| Formula | Case | Functional | Remark | Result |
|---|---|---|---|---|
| HCN adsorbed on α-cristobalite SiO₂(101) with 4.9 × 10¹⁴ single silanols per cm² | coverage 0.61 per nm², intact | r2SCAN+rVV10 | - | O-H(surf)···N hydrogen bond length (shortest, H···N) 1.87 Å; largest-magnitude change in C-H bond length on adsorption (signed) 0.012 Å; largest-magnitude change in C-N bond length on adsorption (signed) -0.001 Å |
| PO(OMe)3 adsorbed on hydroxylated α-Al2O3(0001), with 15.3 bridging OH per nm² | coverage 0.73 per nm², intact | r2SCAN+rVV10 | - | shortest H-bond distance r(H···O), surface-donated 2.06 Å; largest-magnitude change in P-O bond length on adsorption (signed) 0.013 Å; largest-magnitude change in C-O bond length on adsorption (signed) 0.013 Å |
| NMe3 adsorbed on amorphous Si3N4 with 4.3 NH2 and 4.3 NH per nm² | coverage 0.86 per nm², intact | r2SCAN+rVV10 | one small patch, and a learned potential made the glass; the surface is metastable, as it has a lower form | shortest H-bond distance r(H···N), surface-donated 2.19 Å |